First-principles data

V4Mo3 in R-3m / hybrid DFT (HSE06) / calculated energy gap 0.00 eV
SnSTe in No. 216 / HSE12 (remark: doubtful) / calculated min. direct gap 0.683 eV
TaMo6 in R-3m, +2% biaxial strain in the (0001) plane / EAM (force field) / lowest optical phonon frequency at Γ (imaginary shown as negative) 131.2 cm^-1
La7In in No. 225, +1.5% uniaxial strain along [110] / DFT (r2SCAN) / average DOS within approximately ±0.2 eV of the Fermi level 1.345 states/eV per atom / strain energy 0.529 meV/atom / uniaxial normal stress (compression negative) 0.435 GPa
NaAg4Cl5 in No. 139 / hybrid DFT (HSE06) / cell parameter a 3.969 angstrom / cell length c 28.04 angstrom / density ρ 4.750 g cm⁻³ / avg. NN distance rNN 2.797 angstrom / minimum first-shell distance around Na 2.806 angstrom / maximum first-shell bond length around sodium 2.825 angstrom
TaAu3Zn2 in P4/mmm, on the lattice of TaCu3Zn2 / DFT (r2SCAN) / ρ(300 K) 6.0 μΩ-cm
NaSrP in F-43m / optB88-vdW / me* 0.21 m0
Ba3GeO in Imma / DFT (r2SCAN) (remark: without LO-TO splitting) / highest optical phonon frequency at Γ 305 cm^-1
In4Al3P7 in No. 160 / RS-DDH / calculated energy gap 1.99 eV
La2ZnHgHf2As6 in No. 6 / hybrid DFT (HSE06) / formation energy from the elements -1.01 eV atom⁻¹
KTaF6 in R-3m / DFT (r2SCAN) / static dielectric constant κ 6.9
SrPdBi2O6 in No. 146 / DFT (PBEsol) / lowest optical phonon frequency at Γ (imaginary shown as negative) 75.71 cm^-1
B2 zirconium cobalt / DFT (PBEsol) (remark: not the ground state) / calculated energy gap 0.00 eV
BaNi2P2 in I4/mmm, at 4.5 GPa / DFT (r2SCAN) / dilatation ΔV/V -4.845 %
zinc germanium phosphide in No. 115 / DFT (r2SCAN) / cell parameter a 3.806 angstrom / cell length c 5.477 angstrom / density ρ 4.186 g cm⁻³ / avg. NN distance rNN 2.340 angstrom / minimum first-shell distance around P 2.335 angstrom / maximum first-shell bond length around phosphorus 2.354 angstrom; vs measured: ZnGeP2 (chalcopyrite, I-42d): density 4.04 g/cm³ (298 K)
In4AlN2Sb3 in No. 160 / hybrid DFT (HSE06) / mean atomic volume 25.0 Å³/atom